Crystal; Symmetry; System; Functional; Calculated E_g (direct) [eV]
indium gallium aluminum arsenide In2GaAl2As5; I-4m2, No. 119; on the lattice of In2GaAl2P5; evGW@r2SCAN; 1.837